First-principles data

* UAm3O7 [Cmcm]: r2SCAN+U electrons per atom (filled shells, U 6d) 1.6, band centre from the valence band top (filled shells, U 6d) -5.60 eV, electrons per atom (filled shells, U 5f) 2.6, band centre from the valence band top (filled shells, U 5f) -2.85 eV, electrons per atom (filled shells, Am 6d) 1.1, band centre from the valence band top (filled shells, Am 6d) -4.79 eV
* Sc5CuAu4 [P4/mmm]: r²SCAN electrons per atom (filled shells, Sc 3d) 1.9, band centre from the Fermi level (filled shells, Sc 3d) -2.31 eV, electrons per atom (filled shells, Cu 3d) 9.7, band centre from the Fermi level (filled shells, Cu 3d) -3.20 eV, electrons per atom (filled shells, Au 5d) 9.6, band centre from the Fermi level (filled shells, Au 5d) -5.25 eV